Simulation summary

[r2SCAN] Mg₂PdAl₃ (P6₃/mmc): rigidity modulus = 52.7 GPa, tensile modulus = 133 GPa, Poisson ratio (ν) = 0.26, ρ = 3.83 g cm⁻³, bulk modulus = 91.7 GPa, A^U = 0.11
[r2SCAN] SrZn13 (Fm-3c): rigidity modulus = 57.7 GPa, tensile modulus = 141 GPa, Poisson ratio (ν) = 0.22, ρ = 7.04 g cm⁻³, bulk modulus = 85.1 GPa, A^U = 0.14
[r2SCAN+rVV10] HgBiAs (R3m): rigidity modulus = 10.3 GPa, tensile modulus = 26.6 GPa, Poisson ratio (ν) = 0.29, ρ = 9.11 g cm⁻³, bulk modulus = 17.5 GPa, A^U = 1.4
[r2SCAN] ZrTa2Fe3 (P4/mmm): rigidity modulus = 72.2 GPa, tensile modulus = 191 GPa, Poisson ratio (ν) = 0.32, ρ = 11.5 g cm⁻³, bulk modulus = 181 GPa, A^U = 0.40